Calculated properties

| Formula | Symmetry | Method | Result |
|---|---|---|---|
| Mg4NbPt5 | P4/mmm | DFT (r2SCAN) | interband ε2 (3 eV) 12; interband ε2 (5 eV) 6.8 |
| LaNi2Ge3 | I4/mmm | DFT (r2SCAN) | interband ε2 (0.5 eV) 67; interband ε2 (0.75 eV) 49; interband ε2 (1 eV) 31; interband ε2 (1.25 eV) 22; interband ε2 (1.5 eV) 19; interband ε2 (2 eV) 13 |
| hexagonal PdCrP | P-62m, no. 189 | DFT (r2SCAN) | interband ε2 (3 eV) 13; interband ε2 (5 eV) 6.9 |
| rhombohedral Ni7Ba3B2 | R-3m, no. 166 | DFT (r2SCAN) | interband ε2 (0.5 eV) 69; interband ε2 (0.75 eV) 36; interband ε2 (1 eV) 25; interband ε2 (1.25 eV) 21; interband ε2 (1.5 eV) 23; interband ε2 (2 eV) 20 |
| La6Ge3I5 | C2/m | r²SCAN+rVV10 | interband ε2 (3 eV) 5.6; interband ε2 (5 eV) 6.9 |
| Mg4In3Al | P4/mmm | DFT (r2SCAN) | interband ε2 (0.5 eV) 120; interband ε2 (0.75 eV) 63; interband ε2 (1 eV) 22; interband ε2 (1.25 eV) 11; interband ε2 (1.5 eV) 7.0; interband ε2 (2 eV) 26 |
| LaAgZnAl | F-43m | DFT (r2SCAN) | interband ε2 (0.5 eV) 1.8; interband ε2 (0.75 eV) 6.2; interband ε2 (1 eV) 11; interband ε2 (1.25 eV) 34; interband ε2 (1.5 eV) 44; interband ε2 (2 eV) 19 |
| tetragonal ZnFeZr2 | P4/mmm, no. 123 | DFT (r2SCAN) | interband ε2 (3 eV) 17; interband ε2 (5 eV) 7.0 |
| hexagonal AlRhTi | P6_3/mmc, no. 194 | DFT (r2SCAN) | interband ε2 (0.5 eV) 67; interband ε2 (0.75 eV) 81; interband ε2 (1 eV) 51; interband ε2 (1.25 eV) 34; interband ε2 (1.5 eV) 28; interband ε2 (2 eV) 24 |
| trigonal SnInNi4Ba2 | P-3m1, no. 164 | DFT (r2SCAN) | interband ε2 (3 eV) 6.0; interband ε2 (5 eV) 4.3 |
| orthorhombic Zn2PdLaSi | Imm2, no. 44 | DFT (r2SCAN) | interband ε2 (0.5 eV) 29; interband ε2 (0.75 eV) 36; interband ε2 (1 eV) 31; interband ε2 (1.25 eV) 25; interband ε2 (1.5 eV) 24; interband ε2 (2 eV) 14 |
| monoclinic In3Ir2La3 | C2/m, no. 12 | DFT (r2SCAN) | interband ε2 (0.5 eV) 55; interband ε2 (0.75 eV) 37; interband ε2 (1 eV) 32; interband ε2 (1.25 eV) 27; interband ε2 (1.5 eV) 25; interband ε2 (2 eV) 19 |
| hexagonal NiWP2 | P6_3/mmc, no. 194 | DFT (r2SCAN) | interband ε2 (0.5 eV) 29; interband ε2 (0.75 eV) 33; interband ε2 (1 eV) 25; interband ε2 (1.25 eV) 20; interband ε2 (1.5 eV) 17; interband ε2 (2 eV) 17 |
| cubic PtRhMg2 | Fm-3m, no. 225 | DFT (r2SCAN) | interband ε2 (3 eV) 9.7; interband ε2 (5 eV) 5.6 |
| CaY2Al | Immm | DFT (r2SCAN) | interband ε2 (0.5 eV) 58; interband ε2 (0.75 eV) 42; interband ε2 (1 eV) 31; interband ε2 (1.25 eV) 20; interband ε2 (1.5 eV) 17; interband ε2 (2 eV) 15 |
| tetragonal CuEuOSe | P4/nmm, no. 129 | DFT (r2SCAN) | interband ε2 (3 eV) 0.78; interband ε2 (5 eV) 7.3 |